When Mg2ZnO3 in Immm (ion: Cu, by: interstitial, directions: 1) is calculated with HSE06 (on a learned potential's structures, which DFT didn't relax again where its forces were small, with any size correction from that potential's own relaxations, and in HSE06's lattice) (remark: here with no correction for the supercell's size), the migration barrier for interstitial Cu along the easiest path, by HSE06 is 0.945 eV.
When Ca2LaTaO6 in #7 is calculated with HSE06 (on a learned potential's structures, which DFT didn't relax again where its forces were small, with any size correction from that potential's own relaxations, and in HSE06's lattice), the migration barrier for interstitial Cu along the easiest path, by HSE06 is 0.807 eV.
When PbNb2O6 in #15 is calculated with HSE06 (on a learned potential's structures, which DFT didn't relax again where its forces were small, with any size correction from that potential's own relaxations, and in HSE06's lattice), the migration barrier for interstitial Cu along the easiest path, by HSE06 is 0.725 eV.
When yttrium gallium garnet (Y3Ga5O12) is calculated with a search for hops corrected in HSE06 (with a learned potential, which alone relaxed some or all structures), the migration barrier for interstitial Cu along the easiest path, by HSE06 is 0.3 eV.
We ran a search for hops corrected in HSE06 (with a learned potential, which alone relaxed some or all structures) on Dy2O2(CO3) in #63 (ion: Cu, by: interstitial, directions: 1) and found that its migration barrier for interstitial Cu along the easiest path, by HSE06 is 1.022 eV.
When LiFeGeO4 in R3 (ion: Cu, by: interstitial, directions: 1) is calculated with HSE06 (on a learned potential's structures, which DFT didn't relax again where its forces were small, with any size correction from that potential's own relaxations, and in HSE06's lattice), the migration barrier for interstitial Cu along the easiest path, by HSE06 is 0.518 eV.
We ran HSE06 (on a learned potential's structures, which DFT didn't relax again where its forces were small, with any size correction from that potential's own relaxations, and in HSE06's lattice) on Mg2NbN3 in C2/m (ion: Cu, by: interstitial, directions: 1) and found that its migration barrier for interstitial Cu along the easiest path, by HSE06 is 0.705 eV.
When ThSiO4 in I41/amd is calculated with HSE06 (on a learned potential's structures, which DFT didn't relax again where its forces were small, with any size correction from that potential's own relaxations, and in HSE06's lattice), the migration barrier for interstitial Cu along the easiest path, by HSE06 is 0.1 eV.
We ran HSE06 (on a learned potential's structures, which DFT didn't relax again where its forces were small, with any size correction from that potential's own relaxations, and in HSE06's lattice) on NaCr3O8 in C2/m and found that its migration barrier for interstitial Cu along the easiest path, by HSE06 is 0.602 eV.
When YMoO3 in Pnma is calculated with a search for hops corrected in HSE06 (with a learned potential, which alone relaxed some or all structures), the migration barrier for interstitial Cu along the easiest path, by HSE06 is 0.391 eV.
When ilmenite-type MgMnO3 is calculated with HSE06 (on a learned potential's structures, which DFT didn't relax again where its forces were small, with any size correction from that potential's own relaxations, and in HSE06's lattice), the migration barrier for interstitial Cu along the easiest path, by HSE06 is 2.459 eV.
When SrGeTeO6 in #149 is calculated with HSE06 (on a learned potential's structures, which DFT didn't relax again where its forces were small, with any size correction from that potential's own relaxations, and in HSE06's lattice) (remark: here with no correction for the supercell's size), the migration barrier for interstitial Cu along the easiest path, by HSE06 is 0.445 eV.
We ran a search for hops corrected in HSE06 (with a learned potential, which alone relaxed some or all structures) on BaSb2O6 in #162 and found that its migration barrier for interstitial Cu along the easiest path, by HSE06 is 0.501 eV.
We ran HSE06 (on a learned potential's structures, which DFT didn't relax again where its forces were small, with any size correction from that potential's own relaxations, and in HSE06's lattice) on InGa2AlO6 in #15 and found that its migration barrier for interstitial Cu along the easiest path, by HSE06 is 1.716 eV.
We ran HSE06 (on a learned potential's structures, which DFT didn't relax again where its forces were small, with any size correction from that potential's own relaxations, and in HSE06's lattice) on CdCN2 in #166 (remark: here with no correction for the supercell's size) and found that its migration barrier for interstitial Cu along the easiest path, by HSE06 is 0.55 eV.
When Sc3AlO6 in #148 (ion: Cu, by: interstitial, directions: 1) is calculated with a search for hops corrected in HSE06 (with a learned potential, which alone relaxed some or all structures), the migration barrier for interstitial Cu along the easiest path, by HSE06 is 1.373 eV.
We ran a search for hops corrected in HSE06 (with a learned potential, which alone relaxed some or all structures) on Sr6YRh(BO3)6 in #148 and found that its migration barrier for interstitial Cu along the easiest path, by HSE06 is 0.648 eV.
We ran a search for hops corrected in HSE06 (with a learned potential, which alone relaxed some or all structures) on WMo2O6 in #136 (remark: here with no correction for the supercell's size) and found that its migration barrier for interstitial Cu along the easiest path, by HSE06 is 0.518 eV.
When SrTb2O4 in Pnma (ion: Cu, by: interstitial, directions: 1) is calculated with a search for hops corrected in HSE06 (with a learned potential, which alone relaxed some or all structures), the migration barrier for interstitial Cu along the easiest path, by HSE06 is 0.827 eV.
When SrCoGe2O6 in C2/c is calculated with HSE06 (on a learned potential's structures, which DFT didn't relax again where its forces were small, with any size correction from that potential's own relaxations, and in HSE06's lattice), the migration barrier for interstitial Cu along the easiest path, by HSE06 is 0.305 eV.
We ran HSE06 (on a learned potential's structures, which DFT didn't relax again where its forces were small, with any size correction from that potential's own relaxations, and in HSE06's lattice) on La2Si3O9 in #176 and found that its migration barrier for interstitial Cu along the easiest path, by HSE06 is 0.868 eV.
When pyrochlore Y2Ti2O7 (ion: Cu, by: interstitial, directions: 1) is calculated with HSE06 (on a learned potential's structures, which DFT didn't relax again where its forces were small, with any size correction from that potential's own relaxations, and in HSE06's lattice), the migration barrier for interstitial Cu along the easiest path, by HSE06 is 1.303 eV.
When K2Ta4O11 in R-3c is calculated with a search for hops corrected in HSE06 (with a learned potential, which alone relaxed some or all structures) (remark: here with no correction for the supercell's size), the migration barrier for interstitial Cu along the easiest path, by HSE06 is 0.812 eV.
We ran a search for hops corrected in HSE06 (with a learned potential, which alone relaxed some or all structures) on Zn2TaN3 in #186 (ion: Cu, by: interstitial, directions: 1) and found that its migration barrier for interstitial Cu along the easiest path, by HSE06 is 0.918 eV.